Calculated properties

Formula & System & Functional & Result \\
\hline
reactant complex of the gas-phase protolysis Cu(hfac)(vtms) + H2O2 → Cu(vtms)(OOH) + Hhfac & singlet; Hhfac: hexafluoroacetylacetone (enol), hfac: hexafluoroacetylacetonate, vtms: vinyltrimethylsilane, SiC5H12 & ωB97X-D3(BJ) & H–O separation for the bond created by the reaction 1.92 Å; Mayer bond order of the H–O bond formed in the reaction 0.04 \\
transition state of the gas-phase protolysis Ir(hfac)(CO)2 + N2H4 → Ir(NH2NH)(CO)2 + Hhfac & singlet path, step 1 of 2; Hhfac: hexafluoroacetylacetone (enol), hfac: hexafluoroacetylacetonate & ωB97X-D3(BJ) & H–O separation for the bond created by the reaction 1.85 Å; Mayer bond order of the H–O bond formed in the reaction 0.08 \\
the transition state of the gas-phase reaction MoO2(acac)2 + C6H5OH → MoO(OC6H5)(acac)2(OH) & singlet path; second reactant: a molecular model of a phenolic hydroxyl; surface modeled: an oxidised carbon mask, or a resist; acac: acetylacetonate & ωB97X-D3(BJ) & d(H–O) of the breaking bond 1.23 Å; H-O Mayer bond order (breaking bond) 0.42; interatomic distance R(Mo-O) of the incipient bond 2.29 Å; Mayer bond order of the developing molybdenum–oxygen bond 0.51; interatomic distance R(H-O) of the incipient bond 1.17 Å; Mayer bond order of the developing hydrogen–oxygen bond 0.52 \\
the transition state of the gas-phase protolysis SiI2(OCH3)2 + HI → SiI3OCH3 + CH3OH & singlet path & ωB97X-D3(BJ) & interatomic distance R(H-O) of the incipient bond 1.04 Å; Mayer bond order of the developing hydrogen–oxygen bond 0.69 \\